Computed values

According to r2SCAN+rVV10, the MoS₂ monolayer after replacement of 0.7 S/nm² with 2 O per S (in-plane supercell area: 1.40 nm2) (remark: from a provisional projection) has a mean ICOHP of the intact back bonds to S before the modification (surface Mo bonded to 1 O of the added atoms) of -3.46 eV and a mean ICOHP of the intact back bonds to S after the modification (surface Mo bonded to 1 O of the added atoms) of -3.48 eV.
According to vdW-DF2, SiH₂Cl₂ adsorbed on the clean Rh(111) surface (coverage 1.01 per nm², reacted: split into SiCl2 (on Rh) and 2 × H (on Rh), 2 Si-H bonds opened) has a shortest bond from adsorbate Si to surface Rh of 2.33 Å.
At the RPBE//r2SCAN+rVV10 level, hydroxylated anatase TiO₂ (001) slab, 4.7 terminal OH per nm², 4.7 OH per nm² replaced by F (in-plane supercell area: 1.28 nm2) shows a shift of the vacuum level from the unmodified surface (against the potential deep in the slab) of 0.91 eV.
At the LDA on PBEsol geometries level, B atoms dispersed at random in the lattice interstices of tungsten (W) [Im3̄m] (6.0 defects per 100 lattice sites) shows a density of states at the Fermi level of 0.52 states/(eV atom).
At the optB88-vdW//rev-vdW-DF2 level, Si(CH₃)₂(ads) → SiCH₃(ads) + CH₃(ads) on Cu(111) (remark: the same calculation in rev-vdW-DF2 missed its lab check) shows an activation barrier from the adsorbed reactant of 1.07 eV.
At the r2SCAN-D4//ωB97X-D3(BJ) level, the gas-phase dissociative electron attachment e⁻ + MoCpCl(CO) → MoCpCl⁻ + CO (remark: not checked against measurements) shows a thermochemical threshold energy at 0 K of 1.01 eV.
At the HSE06 on r2SCAN geometries level, an O atom (neighbours Zn at 1.93 Å (which has 4 O), Zn at 1.95 Å (4 O), Zn at 1.95 Å (4 O), Zn at 2.31 Å (5 O); 2.36 Å from the defect) with the most spin in its sphere at interstitial H (charge 0; as H on metal; nearest metals Zn at 1.8 Å, Zn at 2.0 Å, In at 2.4 Å, Zn at 2.6 Å and In at 3.0 Å) in amorphous oxide with a metal composition of In:Ga:Zn = 1:1:4 (remark: a learned potential made the glass; the structure isn't a minimum in HSE06; this form is never the stable one in HSE06) shows a net s spin on the atom (in its PAW sphere) of 0.005 electrons and a net p spin on the atom (in its PAW sphere) of 0.230 electrons.
At the DFT (r2SCAN) level, Sc,F-codoped t-HfO₂ (P42/nmc) with 12.5% Sc on the cation sublattice and 6.25% F on the anion sublattice (fully relaxed, single Hf₂₈Sc₄O₆₀F₄ SQS) (remark: the same calculation in r2SCAN+rVV10 missed its lab check; the tetragonal cell is distorted, and is tetragonal only on average) shows an energy relative to the polar Pca21 phase of 50.9 meV per formula unit.
At the ωB97M-V//ωB97X-D3(BJ) level, gaseous Rh(allyl)3⁻ (rearranged, anion of: tris(allyl)rhodium) shows a ground-state spin multiplicity of 2.
At the a collision-limit estimate on PBE0-D3(BJ) level, the gas-phase reaction ZrF2Cl2 → ZrF2Cl + Cl (remark: not checked against measurements) shows a log10 of an upper bound on the high-pressure rate constant in s⁻¹ (200 °C) of -36.4, a log10 of an upper bound on the high-pressure rate constant in s⁻¹ (300 °C) of -27.1 and a log10 of an upper bound on the high-pressure rate constant in s⁻¹ (400 °C) of -20.6.
At the DFT (r2SCAN) level, a Zn atom (bonded to 4 O; 3.61 Å from the defect) at an O vacancy holding two H (charge 0; as two H on metals; the missing O was bonded to 1 Ga and 2 Zn; nearest metals Zn at 1.5 Å, Zn at 2.7 Å, Zn at 2.8 Å, Zn at 3.5 Å and Ga at 3.5 Å) in amorphous InGaZnO₄ (a-InGaZnO₄) (remark: not checked against measurements; a learned potential made the glass; the structure isn't a minimum in HSE06; includes a lasting rearrangement of the glass; with the core hole its sign may differ) shows an initial-state Zn 1s binding-energy shift (relative to its element's mean in the defect-free film) of -0.03 eV and an initial-state Zn 1s binding-energy shift (relative to the same atom without the defect) of 0.49 eV.
According to harmonic transition-state theory on optB88-vdW//rev-vdW-DF2, the decomposition of surface-bound SiHI to surface-bound SiH and iodine adatom on Mo(321) (remark: the same calculation in rev-vdW-DF2 missed its lab check on barriers; the saddle is mainly another motion than the bond's breaking) has a log10 of the forward rate constant in s⁻¹ (200 °C) of 11.0, a log10 of the forward rate constant in s⁻¹ (300 °C) of 11.2, a log10 of the forward rate constant in s⁻¹ (400 °C) of 11.4 and a log10 of the backward rate constant in s⁻¹ (300 °C, per site at unit coverages) of -5.8.